{"formula": "(110) Hf3SiC surface", "sg": "Cmcm, No. 63", "case": "6.5-Å-thick slab", "xc": "DFT-r2SCAN", "workfunction [eV]": 3.5}